r2SCAN predicts that MgNi₇As₂ (space group I4/mmm, no. 139) has a spectral reflectance R(λ) at 450 nm of 52 %, a spectral reflectance R(λ) at 550 nm of 60 %, a spectral reflectance R(λ) at 633 nm of 63 % and a spectral reflectance R(λ) at 650 nm of 63 %.

r2SCAN gives Sc5TiRu6 (space group Immm) a spectral reflectance R(λ) at 450 nm of 47 %, a spectral reflectance R(λ) at 550 nm of 45 %, a spectral reflectance R(λ) at 633 nm of 41 % and a spectral reflectance R(λ) at 650 nm of 39 %.